Simulation summary

Calculations on an ultrathin sheet of CaBi$_{2}$O$_{4}$ (R$\bar{3}$m) (1-layer) with DFT-HSE06 yield a computed smallest direct gap of 4.307 eV.

With DFT-HSE06, we obtain for the (001) surface of GaVO4 (C2/m) (18.6 Å film) a computed smallest direct gap of 3.775 eV.

Calculations on the (11-20) surface of Sr3SSe2 (P-3m1) (8.7 Å film) with HISS yield a computed smallest direct gap of 3.173 eV.

Calculations on a (11$\bar{2}$0) thin film of TlCdInBr$_{6}$ (~10 Å thick, outermost Br replaced by Cl) with DFT (LDA) yield a computed smallest direct gap of 2.812 eV.